{"formula": "orthorhombic AlCu", "sg": "Pmmn", "case": "(010) in-plane biaxial strain of +3.6%", "xc": "GGA-PBE", "lowest optical phonon at the zone centre (negative if imaginary) [cm⁻¹]": 125.6}
{"formula": "wurtzite zinc(II) selenide", "sg": "P63mc", "case": "(10-10) in-plane biaxial strain of +2.4%", "xc": "Stillinger-Weber (force field)", "lowest optical phonon at the zone centre (negative if imaginary) [cm⁻¹]": 82.50}
{"formula": "cubic Nb3AlN4", "sg": "Pm-3m", "xc": "MACE-MPA-0 (machine-learned potential)", "lowest optical phonon at the zone centre (negative if imaginary) [cm⁻¹]": -334.9}
{"formula": "orthorhombic ordered Na0.25K0.75H", "sg": "Pmmm", "xc": "LDA", "lowest optical phonon at the zone centre (negative if imaginary) [cm⁻¹]": -101.1}
{"formula": "epsilon-indium monoselenide", "xc": "PBE+D3(BJ)", "lowest optical phonon at the zone centre (negative if imaginary) [cm⁻¹]": 14.92}
{"formula": "trigonal GeTi3O8", "sg": "P312", "case": "ε_[0001] = -4.5%, uniaxial", "xc": "PET-OMat-S+D3(BJ) (machine-learned potential)", "lowest optical phonon at the zone centre (negative if imaginary) [cm⁻¹]": -71.50}
{"formula": "hexagonal FeHI", "sg": "P63/mmc", "xc": "GGA-PBEsol", "remark": "not the ground state", "lowest optical phonon at the zone centre (negative if imaginary) [cm⁻¹]": -230.3}
{"formula": "trigonal GeSi5", "sg": "P31m", "case": "with the lattice vectors of SnSi5", "xc": "GGA-PBE", "lowest optical phonon at the zone centre (negative if imaginary) [cm⁻¹]": 99.37}